Simulation summary

At the PBEsol ΔSCF on r2SCAN geometries level, H_i–N_O in monoclinic HfO2 (charge 0, on the O site with 3 Hf at 2.04 to 2.14 Å, atom: N with 1 H at 1.03 Å, 3 Hf at 2.11 to 2.19 Å and 2 O at 2.58 to 2.63 Å, part of the defect) (remark: such values missed their lab check) shows a ΔE_B(N 1s) relative to N_O (q = -1) of 0.98 eV. According to ωB97M-V//ωB97X-D3(BJ), the dissociation of gaseous TaCl4(O2CH)⁻ into TaCl4 and O2CH⁻ (remark: not checked against measurements) has an energy change on dissociation at 0 K of 3.35 eV. According to HSE06 + transition-state theory with a kT/h prefactor, a Si dangling bond (backed by three Si, a centre of the Pb family) near the interface of SiO2/Si(001) interface (model 3) (0.9 Å into the Si from interface 1, total charge 0, reaction: Si• + H2 → Si-H + H) (remark: one path at one site in one model; the released atom ends up bonded, not free; this method missed its lab check) has a log10 of the ZPE-corrected forward rate constant in s⁻¹ at 125 °C of 0.4, a log10 of the ZPE-corrected forward rate constant in s⁻¹ at 400 °C of 5.8, a log10 of the ZPE-corrected reverse rate constant in s⁻¹ at 125 °C of 7.0 and a log10 of the ZPE-corrected reverse rate constant in s⁻¹ at 400 °C of 9.7. According to rev-vdW-DF2, the reaction CH3CH* → CH2CH* + H* on Mo/Si-terminated tetragonal MoSi2(110) has a transition-state C–H bond length for the bond being broken of 1.72 Å, a ν‡ (magnitude of the imaginary frequency, fixed slab) of 747 cm^-1, a net Bader charge of the adsorbate at the transition state of -1.07 e and a ΔE_ZPE‡ for the forward reaction of -0.09 eV. At the rev-vdW-DF2 level, a 4-atom Cu cluster on bare β-Si3N4(0001) (before reaction with the surface) (remark: the same calculation in r2SCAN+rVV10 missed its lab check; the surface is metastable, as it has a lower form) shows an energy of the heaped or upright form less the flat-lying form of 0.44 eV. According to r2SCAN+rVV10, the reaction SiH2Cl2(g) → SiH2Cl* + Cl* (dissociative adsorption) at the two atoms of the upper terrace's last dimer (bare Si and bare Si) on otherwise H-covered Si(001)-2×1 with rebonded SB steps (4.73 nm² cell) has a d(Si–Si) at the TS (bond formed) of 3.08 Å, a R(Cl-Si) in the transition-state geometry, new bond of 2.44 Å, a d(Si–Cl) at the TS (bond cleaved) of 2.16 Å and a lower bound on ν_imag at the transition state of 59 cm^-1. According to a collision-limit estimate on PBE0-D3(BJ), the gas-phase reaction InMe3(OH2) → InMe3 + H2O (remark: not checked against measurements) has an upper limit of log10 k∞ (k∞ in s⁻¹) at 200 °C of 12.4. According to optB86b-vdW, parallel bilayer MoS2 on the sliding pathway with initial state AbA BcB and final state AbA CaC (compressive normal stress of 0.5 GPa across the layers, letters run bottom to top, capital letters denote anions) (remark: the same calculation in r2SCAN+rVV10 missed its lab check; sensitive to the choice of valence shells) has a width of a shear stacking boundary according to the Frenkel-Kontorova model of 3.59 nm. According to ωB97M-V//ωB97X-D3(BJ), gaseous ZnMe(Me-amd) (name: (N,N'-dimethylacetamidinato)(methyl)zinc) has a cation relaxation energy (E_relaxed − E_neutral geometry) of -0.17 eV. According to PBEsol ΔSCF on r2SCAN+rVV10 geometries, a C atom (in a molecule with no bond to the surface; bonded to 3 H and N; one of 6 alike) of intact adsorbed ZrCp(NMe2)3 on non-crystalline SiO2 carrying 4.1 Si-CH3 terminations per nm² of surface (surface concentration Γ = 0.69 nm⁻²) (remark: not checked against measurements; one small patch, and a learned potential made the glass) has a C 1s core-level shift (CLS) referenced to C with 3 H and one N as bonded neighbors in an isolated ZrCp(NMe2)3 molecule of -0.90 eV. At the r2SCAN meta-GGA level, an O atom (bonded to 1 Ga and 3 Zn; 3.46 Å from the defect) at an O vacancy holding two H (charge +2; as one H on metal and a hydroxyl; the missing O was bonded to 2 In and 1 Zn; nearest metals In at 2.1 Å, Zn at 2.1 Å, In at 2.2 Å, Ga at 2.9 Å and Zn at 3.4 Å) in a-InGaZnO4 (cooling rate 3 K/ps) (remark: such values missed their lab check; a learned potential made the glass; the sign means little, as η is near 1) shows a ¹⁷O QCC (C_Q) of 3.71 MHz and an electric-field-gradient (EFG) asymmetry η of 0.99. According to ωB97X-D3(BJ), gaseous WO3 (name: tungsten trioxide) has a W–O interatomic distance (central atom to ligand) of 1.714 Å and an O–W–O angle of 109 deg.